Computed values

compound, symmetry, case, functional, result
Mg2SiO4, Fd-3m, -1% biaxial strain in the (001) plane, DFT-PBE, mean electron mass 0.39 m_e
K6Si2O7, P21/c, +2.4% uniaxial strain along [010], DFT (LDA), computed band gap 3.5 eV